harmonic transition-state theory on rev-vdW-DF2 predicts that CO* → C* + O* on O-precovered Ru(10-15) (14.8 O/nm²) (1.35 nm² surface supercell) (remark: this method missed its lab check on clean surfaces' barriers; the barrier may be too high, as the path starts above the reactants' lowest state; the surface itself rearranges; the layer rearranges into a higher form than its reference, and a lower one may exist; the search may have missed a lower arrangement of the layer) has a log10 of the forward rate constant in s⁻¹ at 200 °C of -22.7, a log10 of the forward rate constant in s⁻¹ at 300 °C of -16.7, a log10 of the forward rate constant in s⁻¹ at 400 °C of -12.4 and a log10 of the reactive sticking probability at 300 °C, assuming no blocking by the layer of -22.6.

r2SCAN on r2SCAN+rVV10 geometries predicts that a C atom (in C3H8AlO2; bonded to 3 H and C; one of 2 alike) of the adsorbed product of the step O-AlMe(OiPr)* + H2O → O-Al(OH)(OiPr)* + CH4 (earlier: AlMe2(OiPr) monomer binds at O-H and loses Me as CH4) on α-cristobalite SiO2(101) surface with 4.9 single silanol groups per nm² (areal coverage of 0.61 per square nanometer) (remark: the product may have lower forms) has an initial-state Bader charge of C (no core hole) of 0.04 e, a QTAIM charge of C in the presence of the core hole, including the hole's charge of -1.09 e and an increase in the adsorbate's Bader electron population with the core hole (an overestimate of the charge transfer) of 0.06.

HSE06 on r2SCAN geometries predicts that a Zn atom (bonded to 4 O; 3.42 Å from the defect) at an O vacancy (charge 0; the missing O was bonded to 2 Ga and 1 Zn; nearest metals Ga at 1.4 Å, Ga at 1.4 Å, Zn at 2.1 Å, In at 3.1 Å and Zn at 3.2 Å) in a-InGaZnO (In:Ga:Zn = 1:1:2) (remark: such values missed their lab check; a learned potential made the glass) has a ⁶⁷Zn quadrupole coupling constant (C_Q) of -19.1 MHz.

r2SCAN + harmonic transition-state theory predicts that migration of the oxygen interstitial in Ti2AlC (space group #194) (highest-D direction, (001) in-plane, exposed to H2O and H2 each at 1 bar, Henrian behavior and no compound precipitation assumed) (remark: not checked against measurements; one saddle of the network is mostly a move of host atoms, with an assumed prefactor; reaching this path from the most stable site may cost more; beyond the dilute limit, so only a formal value) has a common logarithm of the permeability coefficient in atoms per metre per second at 100 °C of 24.4, a common logarithm of the permeability coefficient in atoms per metre per second at 400 °C of 22.7 and a common logarithm of the permeability coefficient in atoms per metre per second at 800 °C of 22.0.